Computed values

MgSc7In23TcS48 [R3]
functional: r2SCANh
remark: the magnetic order is undecided
maximum magnetic moment on an individual atom: 2.05 Bohr magnetons
μ_0M_s: 0.02 T

Al2GeSe4 [P-3m1]
functional: r2SCAN+D4
volume: 24.7 A^3/atom

Pd3As [P42/n]
functional: DFT-HSE06
ρ: 10.76 g/cm³
signed distance to the hull of all other phases (positive above): 15 meV atom⁻¹
expt.: Pd3As (tetragonal, I-4): density = 10.88 g/cm³ (synthetic)

Be3B2N4 [P63mc]
functional: DFT-r2SCAN
volume: 6.3 A^3/atom